Formula & System & Functional & Result \\
\hline
gas-phase protolysis Ni(tmeda)Cl2 + CH3CH(CH3)OH → Ni(CH3CH(CH3)O)(tmeda)Cl + HCl & tmeda: tetramethylethylenediamine & ωB97X-D3(BJ) & Ni-O distance (new bond in the first product) 1.87 Å; Ni-O Mayer bond order (new bond in the first product) 0.73; Hirshfeld charge on the Ni in the first product 0.30 e; H-Cl distance (new bond in the second product) 1.28 Å; H-Cl Mayer bond order (new bond in the second product) 0.99 \\
the gas-phase protolysis Ni(CH2CHCH2)Cp + CH3CH(CH3)OH → Ni(CH3CH(CH3)O)Cp + CH3CHCH2 & - & ωB97X-D3(BJ) & Ni-O distance (new bond in the first product) 1.75 Å; Ni-O Mayer bond order (new bond in the first product) 0.98; Hirshfeld charge on the Ni in the first product 0.30 e; H-C distance (new bond in the second product) 1.10 Å; H-C Mayer bond order (new bond in the second product) 0.96 \\
gas-phase protolysis Ni(CH2CHCH2)Cp + CH3C(O)OH → Ni(CH3C(O)O)Cp + CH3CHCH2 & - & ωB97X-D3(BJ) & Ni-O distance (new bond in the first product) 2.04 Å; Ni-O Mayer bond order (new bond in the first product) 0.99; Hirshfeld charge on the Ni in the first product 0.32 e; H-C distance (new bond in the second product) 1.10 Å; H-C Mayer bond order (new bond in the second product) 0.96 \\